Computed values

At the r2SCAN+rVV10 level, 2H-niobium disulphide shows a S quadrupolar coupling constant C_Q (absolute value) of 2.64 MHz and a highest S NQR frequency of 1.32 MHz.
According to r2SCAN+rVV10, Rb2ReOCl5 in I4mm has a Re–O nearest-neighbor distance of 1.68 angstrom, a Re–Cl nearest-neighbor distance of 2.39 angstrom and a Rb–Cl nearest-neighbor distance of 3.41 angstrom.
According to DFT-r2SCAN, zinc orthosilicate in Pnma has a pressure coefficient of the band gap dE_g/dP of 32.9 meV/GPa, a calculated derivative of the band gap with respect to ln V of -4.90 eV, a calculated direct-gap volume deformation potential a_V of -5.87 eV and a bulk modulus −V(∂P/∂V) of 149 GPa.
At the DFT-r2SCAN level, Al2CoNiPt2Ti2 in P-4m2 shows an avg. Bader vol. (Ti) of 9.2 Å^3, an avg. Bader vol. (Co) of 14.7 Å^3, an avg. Bader vol. (Ni) of 14.8 Å^3, an avg. Bader vol. (Pt) of 25.5 Å^3 and an avg. Bader vol. (Al) of 6.3 Å^3.